DFT results

| compound | system | functional | remark | result |
|---|---|---|---|---|
| adsorbed HfBr4 on a dried amorphous SiO2 surface having strained, exposed Si atoms and 1.4 free OH groups per nm² | coverage 0.69 per nm², reacted: split into HfBr3 (on O and Si) and Br (on Si), 1 Br-Hf bond opened | HSE06-D3//r2SCAN+rVV10 | the same calculation in r2SCAN+rVV10 missed its lab check; one small patch, and a learned potential made the glass; the surface is metastable, as it has a lower form; other products may be lower | reactive adsorption energy from the gas (negative if exothermic) -3.83 eV |
| Ti(CH3CH(CH3)OH)N adsorbed on N/Ti-terminated TiN(100) | - | rev-vdW-DF2 | - | net Bader charge on the adsorbate -0.04 e; work function change on adsorption (one adsorbate per 1.07 nm²) -0.63 eV; highest harmonic wavenumber of the adsorbate 3600 cm-1 |
| gaseous AlCl2(OSiH3) | name: dichloro(siloxo)aluminium | r2SCAN-D4//ωB97X-D3(BJ) | not checked against measurements | vertical ionization energy 10.50 eV; adiabatic ionization energy 10.35 eV; adiabatic electron affinity 1.28 eV; anion vertical detachment energy 2.63 eV |
| β-Si3N4(0001) with surface densities of 6.0 nm⁻² NH2 and 6.0 nm⁻² NH, following replacement of 6.0 nm⁻² NH2 with Br | cell area 1.50 nm² | HSE06//r2SCAN+rVV10 | - | shift of the vacuum level from the unmodified surface (against the potential deep in the slab) 2.25 eV |